Simulation summary

## cubic ScN (100)/cubic LaP (100) interface
r²SCAN+rVV10 results
ideal work of separation: 0.681 J m-2
shortest interfacial contact distance: 2.73 Å
interfacial dipole energy: -0.245 eV

## cubic C (111)/cubic CdTe (110) interface
r²SCAN+rVV10 results
shortest interfacial contact distance: 2.18 Å

## HfNF (P21/m)
r2SCAN results
mass density: 9.40 g/cm3
energy relative to competing phases: 16 meV atom⁻¹
atomization energy per atom: 6.87 eV/atom

## face-centered cubic Al (100)/cubic RbF (100) interface
r²SCAN+rVV10 results
remark: this method failed a lab check: work of separation
ideal work of separation: 0.210 J m-2

## cubic BaF2 (111)/tetragonal Rb2HgO2 (110) interface
r²SCAN+rVV10 results
ideal work of separation: 0.397 J m-2
shortest interfacial contact distance: 2.69 Å
interfacial dipole energy: 0.485 eV

## GaN/Al0.625Ga0.375N on GaN(0001)
HSE06+SOC results
remark: this method failed a lab check: barrier for holes
VBM of the first layer relative to the second layer: 0.369 eV

## face-centered cubic Al (100)/cubic In2O3 (110) interface
r²SCAN+rVV10 results
remark: this method failed a lab check: work of separation
ideal work of separation: 2.17 J m-2

## Fm-3m Xe(110) on I-42d CuInS2(110)
r²SCAN+rVV10 results
ideal work of separation: 0.139 J m-2
shortest interfacial contact distance: 3.37 Å
interfacial dipole energy: -0.503 eV

## Pm-3m Ti3InN(100) on Pm-3m PrHg(100)
r²SCAN+rVV10 results
ideal work of separation: 2.30 J m-2
shortest interfacial contact distance: 2.51 Å
contact potential difference: 0.603 eV

## B1 KF (100) deposited on trigonal MgBr2 (0001)
r²SCAN+rVV10 with HSE06 band edges results
VBM of the film relative to the substrate: 0.104 eV
CBM of the film relative to the substrate: 3.04 eV

## cubic Ca (100)/cubic AuZn (100) interface, lattice match 4
r²SCAN+rVV10 results
ideal work of separation: 2.76 J m-2
shortest interfacial contact distance: 2.83 Å
contact potential difference: -2.17 eV

## cubic HfO2 (111) deposited on cubic Rb2PtCl6 (111)
r²SCAN+rVV10 with HSE06 band edges results
VBM of the film relative to the substrate: 0.0146 eV
CBM of the film relative to the substrate: 2.43 eV

## Zr2Ti2Cu2O (I4/mmm, No. 139)
r2SCAN results
magnetic moment per atom: 0.00 μ_B/atom

## ZrMoAl6 (P4/mmm)
PBEsol results
incompressibility: 126 GPa

## orthorhombic YSi (111)/cubic NaCl (100) Schottky contact
r²SCAN+rVV10 with HSE06 band edges results
remark: this method failed a lab check: a barrier's change between two metals on one substrate
electron Schottky barrier: 1.91 eV
hole Schottky barrier: 4.78 eV

## monoclinic Bi2O3 (010) deposited on M'-type GdTaO4 (001)
r²SCAN+rVV10 with HSE06 band edges results
remark: 4f levels left out
VBM of the film relative to the substrate: 1.32 eV
CBM of the film relative to the substrate: -1.22 eV

## CsCl-type TiRe (110)/cubic SrO (100) interface
r²SCAN+rVV10 results
shortest interfacial contact distance: 1.98 Å
interfacial dipole energy: 3.59 eV

## Ti8Ga4N (P4/mmm, No. 123)
r2SCAN results
heat of formation: -0.69 eV/atom

## Bi2GeO5 (Cmc21)
r2SCAN results
incompressibility: 67 GPa

## hexagonal MnSb (10-10)/cubic CuI (110) interface
r²SCAN+rVV10 results
shortest interfacial contact distance: 2.51 Å
interfacial dipole energy: 0.142 eV

## Fe6Si2N (I4/mmm, No. 139)
r2SCAN results
magnetic moment per atom: 0.00 μ_B/atom

## monoclinic La2Si2O7 (001) deposited on orthorhombic AlO2H (100)
r²SCAN+rVV10 with HSE06 band edges results
VBM of the film relative to the substrate: -0.0184 eV
CBM of the film relative to the substrate: -0.921 eV

## I-42d ZnSnP2(110) on Fd-3m Si(110)
r²SCAN+rVV10 results
ideal work of separation: 2.70 J m-2
shortest interfacial contact distance: 2.26 Å
interfacial dipole energy: -0.192 eV

## R-3m KTbS2(10-11) on R-3m Sb2Te3(0001)
r²SCAN+rVV10 results
ideal work of separation: 0.231 J m-2
shortest interfacial contact distance: 3.31 Å
interfacial dipole energy: -0.690 eV

## cubic KCl (100)/cubic PbSe (100) interface, lattice match 2
r²SCAN+rVV10 results
ideal work of separation: 0.255 J m-2
shortest interfacial contact distance: 3.21 Å
interfacial dipole energy: -0.321 eV

## Fm-3m CaO(100) on I4/mmm SrO2(001)
r²SCAN+rVV10 with HSE06 band edges results
VBM of the film relative to the substrate: -0.304 eV
CBM of the film relative to the substrate: 0.303 eV

## cubic TaIr3 (111)/trigonal CaCd2Sb2 (0001) Schottky contact
r²SCAN+rVV10 with HSE06 band edges results
remark: this method failed a lab check: a barrier's change between two metals on one substrate
electron Schottky barrier: -0.0566 eV
hole Schottky barrier: 0.636 eV

## NaCl-type NaI (110)/orthorhombic Ca2SnO4 (010) interface, lattice match 2
r²SCAN+rVV10 results
ideal work of separation: 0.615 J m-2
shortest interfacial contact distance: 2.27 Å
interfacial dipole energy: 1.46 eV

## ZrGeTe (2L)
r²SCAN+rVV10 results
interfacial normal stiffness: 40.7 GPa/nm
shear stiffness K_s: 45.3 GPa/nm
van der Waals gap (nucleus to nucleus): 2.87 Å

## BiGaO3/LaGaO3 heterostructure grown on LSAT(001)
a dielectric-dependent hybrid+SOC results
VBM of the first layer relative to the second layer: 1.21 eV
computed band gap E_g of the first layer: 3.34 eV
computed band gap E_g of the second layer: 5.97 eV

## B1 LiF (100)/tetragonal BaO2 (001) interface
r²SCAN+rVV10 results
ideal work of separation: 0.346 J m-2
shortest interfacial contact distance: 2.39 Å
interfacial dipole energy: -0.0409 eV

## P42/nmc HfO2(001) on Amm2 KNbO3(100)
r²SCAN+rVV10 with HSE06 band edges results
VBM of the film relative to the substrate: -2.91 eV
CBM of the film relative to the substrate: 0.105 eV